Calculated properties

band alignment (HSE06, as a correction to r²SCAN+rVV10) run on PbYCuS3 [Pnma], (001) surface, against: CdTe finished: barrier for electrons from CdTe by HSE06 at the most stable face = 2.03 eV, barrier for holes from CdTe by HSE06 at the most stable face = -1.12 eV, limiting barrier from CdTe by HSE06 = -1.12 eV